Calculated properties

When tricarbonyl(trimethylenemethane)ruthenium adsorbed on a full inhibitor layer of phenol (bound by phenol + OH* → C6H5O* + H2O; 4.1 per nm²), less one molecule per cell, on OH-terminated amorphous SiO$_2$ (4.1 OH nm⁻²) (1.45 nm² cell) is calculated with transition-state theory on r2SCAN+rVV10 (remark: not checked against measurements; one patch of a glass that a learned potential made; the slab has a lower form; with estimated vibrations), the Arrhenius E$_{des}$ for intact molecular desorption at 250 °C is 0.52 eV, the log10 of the frequency factor for molecular desorption in s⁻¹ at 250 °C is 17.6, the lg(k$_{des}$/s⁻¹), molecular desorption, T = 150 °C is 11.4 and the lg(k$_{des}$/s⁻¹), molecular desorption, T = 250 °C is 12.6.
We ran transition-state theory on r2SCAN+rVV10 on bis(ethylcyclopentadienyl)ruthenium adsorbed on a full inhibitor layer of aniline (bound by aniline → C6H6N* + ½ H2; 3.0 per nm²) on bare (111) face of rhodium (0.99 nm² cell) (remark: not checked against measurements; crowded by its periodic images; r2SCAN+rVV10's magnetism here may be an artefact; with estimated vibrations) and found that its Arrhenius E$_{des}$ for intact molecular desorption at 250 °C is 1.06 eV, its log10 of the frequency factor for molecular desorption in s⁻¹ at 250 °C is 18.2, its lg(k$_{des}$/s⁻¹), molecular desorption, T = 150 °C is 5.6, its lg(k$_{des}$/s⁻¹), molecular desorption, T = 250 °C is 8.0 and its lg(k$_{des}$/s⁻¹), molecular desorption, T = 350 °C is 9.7.